ZrMoNi2Ge4 [No. 99] / MACE-MPA-0 (machine-learned potential) / volume 15.6 Å³/atom
ordered Pt5Sn0.5Ge0.5 [No. 2] / r²SCAN / volume 15.7 Å³/atom